Calculated properties

Task: estimate the vdW-DF-C09 result for a (001) slab of orthorhombic LaSc<sub>2</sub>Ga<sub>4</sub> in #71 (8.8 Å thick film).
Answer: vacuum work function 2.91 eV

Q: What does r²SCAN give for the (110) surface of LaInPo2 in Amm2 (9.7 Å film)?
A: The surface energy is 0.40 J m⁻².

Q: What does PET-OMAD-S (machine-learned potential) give for neutral In on the Ga site (site 2 of 3) in monoclinic In<sub>3</sub>Ga<sub>3</sub>As<sub>4</sub>Sb<sub>2</sub> in #6 (24-atom cell, μ<sub>i</sub> = μ<sub>i</sub>(pure element))?
A: The E<sub>form</sub> is 0.16 eV.

Task: estimate the r²SCAN result for the (0001) surface of Nb3W4 in R-3m (12.9 Å film).
Answer: calculated energy gap 0.00 eV

Task: estimate the PET-OMat-S (machine-learned potential) result for a (0001) slab of rhombohedral cobalt in #166 (14.7 Å thick film).
Answer: surface energy 2.20 J m⁻²
As measured, Co (phase not stated) has a mean surface energy of 2.282 J/m² (high temperature, printed temperature unit doubtful).

Q: What does PBEsol give for Bi substituting for Sb (site 1 of 2) in Sc8SnSb5 in I-4 (1 in 10)?
A: The substitution energy is 0.61 eV.

Task: estimate the r²SCAN result for BaCaAsP in P3m1.
Answer: calculated energy gap 0.38 eV

Task: estimate the MN15 result for Zn substituting for Cd in Mg2CdSe2Te in Cm (1 in 6).
Answer: calculated widest DOS gap near the Fermi level E<sub>F</sub> 3.983 eV and calculated energy separation between the highest filled and lowest empty states 3.983 eV

Q: What does PBEsol give for rhombohedral Sr<sub>3</sub>Ta<sub>2</sub>O<sub>8</sub> in #166?
A: The strong optical absorption onset E<sub>onset</sub> at 10 μm⁻¹ is 5.473 eV, the R at 589 nm is 12.02 %, the real part of the complex refractive index at 589 nm is 2.062, the imaginary refractive index (589 nm) is 0.000 and the real part of the complex refractive index at 193 nm is 2.560.

Q: What does HSE06 give for the neutral Au vacancy in tetragonal Ti<sub>5</sub>Au<sub>2</sub>Al in #139 (32-atom cell, μ<sub>i</sub> = μ<sub>i</sub>(pure element)) (remark: doubtful: it includes the strain energy of another functional's geometry)?
A: The E<sub>form</sub> is 2.20 eV.

Q: What does PET-OMat-S+D3(BJ) (machine-learned potential) give for a neutral Al vacancy (site 3 of 4) in GaAlTeSe in P3m1 (48-atom cell, from the pure elements)?
A: The E<sub>form</sub> is 1.85 eV.

Task: estimate the MACE-MPA-0 (machine-learned potential) result for a (010) slab of orthorhombic CsOsNO<sub>3</sub> in #62 (7.3 Å thick film).
Answer: surface energy 0.16 J m⁻²